DFT results

* PbTiCl6 [R3], sheet, 2 layers: PBEsol (remark: doubtful: the cells may differ in a second way, such as a distortion that only some of them made, so their differences needn't come from the stated change) theoretical E_g 1.96 eV
* Nb2WCrN2 [P4mm]: PBEsol theoretical E_g 0.00 eV